Simulation summary

* (101)-oriented alpha-cristobalite SiO2 with 4.9 Q3 Si-OH surface sites per nm², band of the O-H stretch of weakly hydrogen-bonded OH bonded to Si (one mode per cell) at the reacting site after the step O-H* + Hf(MeCp)2Me(OMe) → O-Hf(MeCp)Me(OMe)* + MeCpH, supercell cross-section 1.6 nm²: r2SCAN+rVV10 (remark: the product may have lower forms) mean length of the stretching bonds 0.966 Å, Cartesian force constant between the bond's two atoms (along the bond) 48.3 eV/Å², hydrogen-bond length from H to O 2.40 Å